Simulation summary

HSE06 predicts that the hydrogen–hydrogen complex (H_{i}–H_{i}) in hexagonal La2O3 (space group P-3m1) (charge -1, spin 1/2, about C2 symmetry, nucleus: La with 7 O at 2.35 to 2.87 Å and 1 H at 2.66 Å, 4.78 Å from the atom with the most spin, mean of 2 alike) (remark: this charge is never the stable one; the isotropic part lacks core polarization) has an A_iso(¹³⁹La) of 21.3 MHz and an axial component T of the ¹³⁹La A-tensor (A∥ = a_iso + 2T) of 3.16 MHz.